{"formula": "Zr2InN", "sg": "R-3m", "case": "(11-20) surface plane, t_film = 6.5 Å", "xc": "HSE12s", "remark": "doubtful: it includes the strain energy of another functional's geometry", "specific surface energy [J/m2]": 1.7}
{"formula": "Ba3Au3Ag2", "sg": "Cmcm", "case": "(110) surface plane, t_film = 8.8 Å", "xc": "r2SCAN", "N(E) within ~0.2 eV of EF [states/eV per atom]": 0.577}
{"formula": "HfNbNiSi2", "sg": "C2/m", "case": "(010) surface plane, t_film = 5.7 Å", "xc": "MACE-MPA-0 (machine-learned potential)", "specific surface energy [J/m2]": 2.2}
{"formula": "CaMgGe", "sg": "Pnma", "case": "(100) surface, 11.1 Å film", "xc": "PBEsol", "specific surface energy [J/m2]": 0.9}
{"formula": "Sc2NbVO8", "sg": "Amm2", "xc": "HSE06+BSE", "binding energy Eb of the lowest-energy direct exciton [eV]": 1.333, "optical gap (lowest bright exciton) [eV]": 3.854, "optical reflectivity at a wavelength of 589 nm [%]": 13.10, "RI at 589 nm": 2.134}
{"formula": "SnPtO4", "sg": "I41md", "xc": "LDA", "remark": "doubtful: it includes the strain energy of another functional's geometry", "formation energy [eV/atom]": -1.5}
{"formula": "HfTi4MoN6", "sg": "C2/m", "xc": "PBEsol", "average volume per atom [Å³ per atom]": 10}
{"formula": "MnPt9Sn2", "sg": "P4/mmm", "case": "neutral Sn vacancy defect, 24-site supercell", "xc": "r2SCAN", "N(E) within ~0.4 eV of EF [states/eV per atom]": 0.711, "spin polarization near EF [%]": 10.51, "net spin magnetic moment per cell [μ_B]": 9.948, "maximum local spin moment [μ_B]": 4.276}
{"formula": "Ti4Zr2C5", "sg": "R-3m", "case": "neutral C vacancy defect (5-fold site), 33-atom simulation cell, with respect to the elemental phases", "xc": "HSE06", "remark": "doubtful: it includes the strain energy of another functional's geometry", "E_f [eV]": 2.6}
{"formula": "W4MoO12", "sg": "I4/mmm", "xc": "PBEsol", "N(E) within ~0.4 eV of EF [states/eV per atom]": 0.378, "spin polarization near EF [%]": -12.67, "maximum local spin moment [μ_B]": 0.924}
{"formula": "RbTaP2O8", "sg": "C2/m", "case": "neutral P vacancy, 36-atom cell", "xc": "r2SCAN", "net spin magnetic moment per cell [μ_B]": 3, "maximum local spin moment [μ_B]": 0.655}
{"formula": "ZrAuIn", "sg": "P-62m", "case": "(10-10) surface plane, t_film = 18.7 Å", "xc": "r2SCAN", "WF [eV]": 4.0}